ωB97M-V/SMD//B3LYP-D4 run on Ge–Ge bond oxidation in GeH₂(GeH₃)-GeH₃ (a germanium cluster model) by H₂O₂ in aqueous solution, concerted oxidation with 3 additional explicit waters, etchant concentration 1 mol L⁻¹ (remark: this method missed its lab check; ωB97M-V's barriers for Ge and SiGe are far above those from measured etch rates) finished: ΔΔG‡_solv (continuum model, 25 °C) = 37.7 kJ/mol, ΔZPE term of the free-energy barrier ΔG‡ at 25 °C = 0.7 kJ/mol, ΔH‡_thermal (25 °C, excl. ZPE) = 0.1 kJ/mol
ωB97M-V/SMD//B3LYP-D4 run on Si-O bond cleavage in Si(OH)₃-OH by H₂PO₄⁻ in aqueous solution, 3 additional explicit water molecules, 1 M etchant, associative mechanism (remark: this method missed its lab check) finished: ΔΔG‡_solv (continuum model, 25 °C) = 95.9 kJ/mol, ΔZPE term of the free-energy barrier ΔG‡ at 25 °C = 5.9 kJ/mol, ΔH‡_thermal (25 °C, excl. ZPE) = -4.4 kJ/mol, −TΔ‡S (25 °C) = 61.0 kJ/mol